Computed values

compound; case; functional; remark; log10 of the reaction rate per free site in s⁻¹ from the gas at 1 Torr and 400 °C; log10 of the reaction rate per free site in s⁻¹ from the gas at 1 Torr and 600 °C; log10 of the reaction rate per free site in s⁻¹ from the gas at 1 Torr and 800 °C; log10 of the reaction rate per free site in s⁻¹ from the gas at 1 Torr and 1000 °C; log10 k (s⁻¹) for barrier crossing from the adsorbed state, 400 °C; log10 k (s⁻¹) for barrier crossing from the adsorbed state, 600 °C
clean Si(001)-(2×1) modelled with a four-dimer supercell; "reaction Ge2H6(g) → GeH3* + GeH3* (dissociative adsorption; the two halves go to facing atoms of two dimer rows) at whichever two nearby dimer atoms give the lowest path (bare Si and bare Si), 1.18 nm² cell"; transition-state theory on r2SCAN+rVV10; "this method missed its lab check on barriers; a spin crossing wasn't calculated; a state with two lone dangling bonds may have a lower, spin-polarized form"; 1.9; 1.9; 2.0; 2.0; 8.1; 9.1